Calculated properties

DFT (r2SCAN) gives a Cu atom occupying a Zn lattice site in Mg2ZnS2Se in Cmc21, No. 36 (1/8 substitution) a total spin magnetic moment of the cell of 1 μ_B and a largest single-site spin moment (m_max) of 0.430 μ_B.